{"compound": "Cs1 Mn1 O4", "space_group": "Pnma, No. 62", "method": "r²SCAN", "gap slope with pressure [meV/GPa]": -44.8, "theoretical gap slope with log volume [eV]": 0.73, "theoretical least direct gap slope with log volume [eV]": 0.69, "hydrostatic bulk modulus [GPa]": 16.3}